Computed values

When MgCd2Se3 (Cmc21) (-1% biaxial strain in the (001) plane) is calculated with r²SCAN, the minimum optical phonon frequency ω$_{min}$ at the Γ point (imaginary modes negative) is 37.57 cm-1.